Compound, Space group, Case, Theory, Remark, Result, measured
intermetallic Ba4CoAu, C2/m, keeping the Ba4PtAu lattice, DFT-HSE06, -, theoretical Eg 0.00 eV, -
C12H8O4S4, C2221, -1.2% isotropic strain within the (001) plane, r2SCAN+D3(BJ)-ATM, -, theoretical smallest direct gap 1.708 eV, -
ytterbium iodide YbI2, Pnnm, +5.4% [001]/[100] shear strain, MS2, -, strong-absorption onset (α = 10 μm⁻¹) 4.844 eV; optical reflectance for 589 nm light 12.12 %; index of refraction n for 589 nm light 2.068; k (589 nm) 0.000; index of refraction n for 193 nm light 2.292; k (193 nm) 1.597, -
intermetallic YReNi4, F-43m, -, DFT-r2SCAN, -, atomic volume 13.5 Å³/atom, -
4H hexagonal Ag, -, +3% [1-100]/[11-20] shear strain, DFT-r2SCAN, -, nearest-neighbor distance averaged over all atoms 2.853 Å; min. Ag–1NN distance 2.853 Å; longest Ag–neighbour distance in the first coordination sphere 2.928 Å, -
intermetallic CrFeAl, I4mm, -, DFT-PBEsol, -, DOS near EF (about ±0.2 eV) 0.794 states/eV per atom; mean Fermi velocity ⟨vF⟩ 2.331 10⁵ m/s, -
Ca3PdGa3Ge2, P-62m, +1% biaxial strain in the (0001) plane, PET-OMAD-S (machine-learned potential), -, strain-induced change in total energy 1.430 meV/atom; mean biaxial stress (tension positive) 1.119 GPa, -
C2N2S3, Pnma, -, HSE06+D3, -, longest S–neighbour distance in the first coordination sphere 2.049 Å, -
BiAlO3, R3m, -, DFT-r2SCAN, -, theoretical smallest direct gap 3.480 eV, -
scandium vanadium boride ScV2B6, P6/mmm, "P6/mmm configuration, 42% heteroatomic pairs", DFT-PBEsol, -, vt (polycrystal) 7.289 km/s; Debye temperature (elastic) 1177 K, -
intermetallic WCo4Rh4, Cm, -1% isotropic strain within the (100) plane, DFT-HSE06, -, DOS near EF (about ±0.2 eV) 0.425 states/eV per atom; spin polarization ratio near the Fermi energy -28.22 %; largest local spin magnetic moment μ_spin 2.208 μ_B, -
calcium nickel aluminum arsenide CaNi2AlAs, I-4m2, -, BEEF-vdW, -, DOS near EF (about ±0.2 eV) 0.580 states/eV per atom, -
Si3C4, C2/m, -, GFN1-xTB (tight binding), -, average electron effective mass 0.65 mₑ, -
vanadium aluminum carbide V5Al2C3, R-3m, -, SevenNet-l3i5 (machine-learned potential), -, C44 64.72 GPa; Poisson's ratio νH in the Hill approximation 0.332; longitudinal wave speed cL in a polycrystal 7.179 km/s; vt (polycrystal) 3.602 km/s; Debye temperature (elastic) 533.0 K, -
intermetallic Co7In, Fm-3m, pressurized to 2.5 GPa, DFT (LDA), -, DOS near EF (about ±0.2 eV) 1.594 states/eV per atom; spin polarization ratio near the Fermi energy -67.06 %; largest local spin magnetic moment μ_spin 1.464 μ_B, -
C52H46S4, P-1, -, HSE06+D3, -, theoretical Eg 2.66 eV, -
ordered Ge0.5Si3.5C, Imm2, -, DFT-HSE06, -, atomic volume 15.7 Å³/atom, -
AuSnSb, F-43m, -, DFT-PBEsol, -, atomic volume 25.4 Å³/atom, -
C10H16O5, P1, at 2 GPa, HSE06+BSE, -, EB of the lowest-lying direct exciton 1.516 eV; optical gap (lowest bright exciton) 6.061 eV; refractive index at 589 nm including excitonic effects 1.680, -
Cu2ZnGeS4, Ama2, -1% isotropic strain within the (001) plane, DFT-HSE06, -, theoretical Eg 1.69 eV, unstrained Cu2ZnGeS4 (phase not stated): band gap 1.95 eV
AuGa2Sb3As6, P3m1, -, HSE06+D3(BJ), -, theoretical Eg 0.00 eV, -
cobalt aluminum fluoride CoAlF6, R-3, -, DFT-PBEsol, -, DOS near EF (about ±0.2 eV) 0.863 states/eV per atom; spin polarization ratio near the Fermi energy -100 %; largest local spin magnetic moment μ_spin 3.033 μ_B, -
lithium indium nickel fluoride Li2InNiF8, Cmmm, pressurized to 6 GPa, DFT-PBEsol, doubtful, average electron effective mass 2.87 mₑ, -
C12H14MnN4O14, P-1, -, r2SCAN+rVV10, -, longest Mn–neighbour distance in the first coordination sphere 2.188 Å, -
intermetallic CrFe5Al4, P4/mmm, +0.75% uniaxial strain parallel to [001], PBEsol+DMFT, -, highest long-lived on-site d-electron moment in the paramagnetic (PM) phase 0.577 μ_B; instantaneous d-shell moment (maximum over sites) 2.008 μ_B; mass enhancement m*/m 1.641, -
H8TiN2F6, P-3m1, pressurized to 3 GPa, r2SCAN+D3(BJ), -, theoretical Eg 5.51 eV, -
AlTeS, P21/c, -, PBEsol+D3(BJ), -, theoretical Eg 0.00 eV, -
TaNbPd4, Cmmm, +2% biaxial strain in the (001) plane, DFT (LDA), -, theoretical Eg 0.00 eV, -
Zn2SnSiO6, R3, keeping the Zn2SnGeO6 lattice, DFT-r2SCAN, -, "nearest-neighbor distance averaged over all atoms 1.898 Å; ⟨dNN⟩ (Si site, 6-fold coordination) 1.842 Å", -
Zr2Sn2S5Se3, P3m1, pressurized to 2 GPa, revTPSS, -, theoretical Eg 0.50 eV, -
intermetallic HfHgGa2, P4/mmm, -, DFT-r2SCAN, -, atomic volume 18.1 Å³/atom, -
CuPO3, P42/mnm, -, PBEsol+D3, -, theoretical smallest direct gap 0.289 eV, -